Formula & Symmetry & Theory & Result \\
\hline
CsS$_2$O$_4$ & P2$_1$/c & DFT-r2SCAN & closest S–O contact distance 1.45 Å; NN S–S separation 2.13 Å; closest Cs–O contact distance 3.08 Å \\
Ti$_3$HfSc$_2$N$_6$ & C2/m & DFT-r2SCAN & closest Ti–N contact distance 2.13 Å; closest Hf–N contact distance 2.21 Å; closest Sc–N contact distance 2.21 Å \\